Crystal & Symmetry & System & Theory & Remark & Result \\
\hline
triclinic Ba$_3$Nb$_2$O$_2$(PO$_4$)$_4$ & #2 & H in an interstitial position ($\mathrm{H_{i}}$) & r²SCAN with HSE06 band edges & - & ZPL for capture of a valence-band hole (initial charge state 0) 3.60 eV; relaxation energy for hole capture in charge state 0 1.00 eV; average vibrational quantum for hole capture by a center of charge 0 99 meV; S (Huang–Rhys, lower bound) for h⁺ capture at q = 0 10.1; classical activation barrier to radiationless hole capture at a centre of charge 0 1.68 eV; free-to-bound emission peak (radiative hole capture, initial q = 0) 2.60 eV \\
monoclinic Ga$_2$Si$_2$O$_7$ & #14 & substitutional Al on the Si site ($\mathrm{Al_{Si}}$) & r²SCAN with HSE06 band edges & - & PL FWHM (300 K, electron capture, initial charge 0) 0.77 eV \\
α-MnAs & #194 & (0001) facet, top layer half a layer of As, then Mn & r2SCAN meta-GGA & - & specific surface energy 1.19 J/m^2 \\
monoclinic Ba$_2$MgSi$_2$O$_7$ & #15 & substitutional K on the Ba site ($\mathrm{K_{Ba}}$) & r²SCAN with HSE06 band edges & further charges may be stable & PL FWHM (300 K, electron capture, initial charge 0) 0.77 eV \\
monoclinic MgZn$_2$(AsO$_4$)$_2$ & #14 & H in an interstitial position ($\mathrm{H_{i}}$) & HSE06 hybrid DFT & - & (+1/−1) thermodynamic transition level above the valence band edge 3.83 eV; (+1/−1) thermodynamic transition level below the conduction band edge 1.06 eV \\
monoclinic ScWN$_3$ & #11 & substitutional C on the N site ($\mathrm{C_{N}}$), 2e (0.63, 0.25, 0.11), μ$_i$ from equilibrium with the host's decomposition phases & r²SCAN with HSE06 band edges & further charges may be stable & energy of defect formation with the Fermi level at the gap centre 3.54 eV \\
La$_{0.125}$Bi$_{0.875}$VO$_4$ & #141 & randomly substituted solid solution & HSE06 hybrid DFT & - & calculated E$_{gap}$ with SO coupling 3.72 eV; calculated bowing parameter b of the energy gap 0.47 eV; SOC-corrected bandgap bowing parameter 0.71 eV \\
Ca4ScZn5 & P4/mmm & (100) surface, ending in Ca4Sc over 5 Zn & r2SCAN meta-GGA & - & workfunction 2.99 eV \\
orthorhombic MnFeO(BO$_3$) & #62 & (010) facet, top layer half a layer of MnFeO(BO3), then MnFeO(BO3), from the bulk band edges & r²SCAN+U & - & IP 4.62 eV \\
wurtz-kesterite Cu$_2$ZnSiS$_4$ & - & (010) facet, top layer CuZnS$_2$, then SiS, from the bulk band edges & HSE06 hybrid DFT & - & E$_{vac}$ − E$_{CBM}$ 3.02 eV \\
CsCl-type LuCd & #221 & (100) facet, top layer Lu, then Cd & r2SCAN meta-GGA & - & workfunction 3.21 eV \\
Heusler Pd$_2$HfAl & - & neutral Pd vacancy ($\mathrm{V_{Pd}}$), at the Pd-rich extreme & r2SCAN meta-GGA & - & unrelaxed defect formation energy 2.01 eV; total magnetic moment change ΔM 0.0 μ_B \\
olivine-type Mg$_2$GeS$_4$ & - & H in an interstitial position ($\mathrm{H_{i}}$), growth conditions most conducive to defect formation & r²SCAN with HSE06 band edges & - & formation energy (charge +1, Fermi level at VBM) -0.25 eV; formation energy (charge 0, Fermi level at VBM) 2.28 eV; formation energy (charge -1, Fermi level at VBM) 4.33 eV; formation energy (charge -2, Fermi level at VBM) 8.10 eV; formation energy (charge -3, Fermi level at VBM) 11.36 eV \\
orthorhombic MgB$_2$C$_2$ & #64 & (111) facet, top layer B, then C, B, C and BC, from the bulk band edges & r2SCAN meta-GGA & - & IP 4.67 eV \\
Ba3Sc2Cr2As2O5 & I4/mmm & (001) surface, ending in As over 2 Cr & r2SCAN meta-GGA & - & workfunction 5.16 eV \\
tetragonal ordered Mg$_{0.2}$Hg$_{0.8}$S & #119 & (001) facet, top layer half a layer of Hg, then S, Hg, S, Hg, S and Mg, from the bulk band edges & HSE06 hybrid DFT & - & IP 5.96 eV \\
NbMnP & Pnma & (210) surface, ending in P over Nb & r2SCAN meta-GGA & - & outward shift δz of outer P atoms with respect to mid-slab 0.06 angstrom \\
wurtzite AlN & P63mc & Ge on Al's site next to O on N's site & HSE06 hybrid DFT & - & complex binding energy for Fermi energy at the valence band edge (energy cost of separating the pair) -1.12 eV; complex binding energy for Fermi energy at mid-gap (energy cost of separating the pair) -1.12 eV; complex binding energy for Fermi energy at the conduction band edge (energy cost of separating the pair) 1.85 eV; complex binding energy for neutral defects (energy cost of separating the pair) 3.30 eV \\
orthorhombic BiCuS$_2$ & #62 & (001) facet, top layer S, then Cu & r²SCAN+rVV10 & - & specific surface energy 0.40 J/m^2 \\
YInSe3 & R3m & - & r²SCAN+rVV10 & - & d$_{interlayer}$ (bulk) 9.64 angstrom; closest atomic contact between neighboring layers 3.75 angstrom \\
scheelite-type YVO4 & I41/a & N on O's site & r²SCAN with HSE06 band edges & further charges may be stable & (0/−1) thermodynamic transition level above the valence band edge 2.12 eV; (0/−1) thermodynamic transition level below the conduction band edge 2.28 eV \\
monoclinic Y$_7$ScO$_{12}$ & #15 & (110) facet, top layer Y, then Y$_2$O$_3$, from the bulk band edges & r2SCAN meta-GGA & - & E$_{vac}$ − E$_{CBM}$ 0.37 eV \\
orthorhombic Cu$_2$ZnSnSe$_2$S$_2$ & #42 & (010) facet, top layer Se, then 2 Cu, from the bulk band edges & HSE06 hybrid DFT & - & E$_{vac}$ − E$_{CBM}$ 5.19 eV \\
rhombohedral YZrAs$_2$ & #166 & (10$\bar{1}$1) facet, top layer As, then Zr & r2SCAN meta-GGA & - & workfunction 5.13 eV \\